First-principles data

rhombohedral Bi2Se3 (space group R-3m), point defect Au_Bi
functional: DD-RSH-CAM
remark: this charge state isn't settled
minimum Au–Se interatomic distance in charge state +2: 2.51 angstrom
magnitude of the Au displacement from its lattice site for defect charge +2: 0.37 angstrom
minimum Au–Se interatomic distance in charge state -2: 2.54 angstrom
magnitude of the Au displacement from its lattice site for defect charge -2: 1.23 angstrom